{"formula": "amorphous SiO2", "case": "one NO molecule", "xc": "r²SCAN+rVV10", "remark": "not checked against measurements; a learned potential made the glass; the search can miss sites where the gas takes an electron or reacts", "barrier to permeation (highest point of the easiest path through the glass, relative to the free gas, median over 5 cells) [eV]": 0.50, "barrier to permeation with zero-point energy (highest point of the easiest path through the glass, relative to the free gas, median over 5 cells) [eV]": 0.55, "barrier to diffusion (highest point of the easiest path through the glass, relative to the lowest site, median over 5 cells) [eV]": 0.86, "barrier to diffusion with zero-point energy (highest point of the easiest path through the glass, relative to the lowest site, median over 5 cells) [eV]": 0.87}
{"formula": "organosilicate glass (SiCOH) with two methyl groups to three Si (modelled as Si27C18O45H54)", "case": "one HCl molecule, at one cell's bottleneck, centred 1.82 Å from the nearest atom of the undisturbed glass, closest contact H to H 2.24 Å", "xc": "rev-vdW-DF2 on r²SCAN+rVV10 geometries", "remark": "not checked against measurements; the glass is a bond-switching model; a lower path may be missing", "barrier to permeation (highest point of the easiest path through the glass, relative to the free gas) [eV]": 0.15, "barrier to diffusion (highest point of the easiest path through the glass, relative to the lowest site) [eV]": 0.56}